DFT results

PtSnTe3S (P3m1, no. 156) | rVV10 | lowest optical phonon at the zone centre (negative if imaginary): 31.84 cm⁻¹
MoAs (P-6m2, no. 187), -3% axial strain along [0001] at fixed cross-section | r²SCAN | mean distance to the nearest neighbour: 2.518 Å | shortest distance from As to its first shell of neighbours: 2.518 Å | longest distance from As to its first shell of neighbours: 2.518 Å
LaPtZn (P-6m2, no. 187) | HSE (remark: without LO-TO splitting) | highest zone-center phonon: 190 cm-1
smithsonite (ZnCO3), (11-20) in-plane biaxial strain of -3% | PBE0 | computed band gap: 6.56 eV